* B33 NiTi (space group #63), biaxially strained by -1.5% in the (001) plane: MACE-MPA-0 (machine-learned potential) (remark: without LO-TO splitting) ω_max(Γ) 221 cm⁻¹
* CaPdTe (space group P-6m2): GGA-PBEsol (remark: without LO-TO splitting) ω_max(Γ) 188 cm⁻¹
* Be2SSe (space group P-4m2): GGA-PBEsol (remark: without LO-TO splitting) ω_max(Γ) 633 cm⁻¹
* HfGe3S2Se6 (space group Pm): optB88-vdW (remark: without LO-TO splitting) ω_max(Γ) 308 cm⁻¹
* In3AlAs3Sb (space group #25), P = 2 GPa: r²SCAN (remark: without LO-TO splitting) ω_max(Γ) 349 cm⁻¹
* BaRuNiAs2 (space group #119): GGA-PBEsol (remark: without LO-TO splitting) ω_max(Γ) 285 cm⁻¹
* K2Cd2OSe2 (space group #12): r²SCAN (remark: without LO-TO splitting) ω_max(Γ) 580 cm⁻¹
* Co7Cu (space group #225): HSE (remark: without LO-TO splitting) ω_max(Γ) 278 cm⁻¹
* ScTaO4 (space group #15), biaxially strained by -3.6% in the (001) plane: PET-OMat-S+D3(BJ) (machine-learned potential) (remark: without LO-TO splitting) ω_max(Γ) 842 cm⁻¹
* Zr2Ir3In2 (space group #166): HSE (remark: without LO-TO splitting) ω_max(Γ) 213 cm⁻¹
* CsTlSnCl5Br (space group #44): LDA (remark: without LO-TO splitting) ω_max(Γ) 293 cm⁻¹
* TaNi2 (space group #65), lattice fixed to that of TaRh2: r²SCAN (remark: without LO-TO splitting) ω_max(Γ) 149 cm⁻¹
* HfPd6Zn (space group P4/mmm): PET-OMat-S (machine-learned potential) (remark: without LO-TO splitting) ω_max(Γ) 197 cm⁻¹
* In3GaSbAs3 (space group P3m1): PET-OMat-S (machine-learned potential) (remark: without LO-TO splitting) ω_max(Γ) 222 cm⁻¹
* TiAgZn2 (space group #225), lattice fixed to that of ZrAgZn2: HSE (remark: without LO-TO splitting) ω_max(Γ) 201 cm⁻¹
* LaSbO4 (space group #88): r²SCAN+D3(BJ) (remark: without LO-TO splitting) ω_max(Γ) 743 cm⁻¹